Simulation summary

Task: estimate the HSE06 result for In2Hg3Se6 (R3).
Answer: calculated band gap E_g 0.95 eV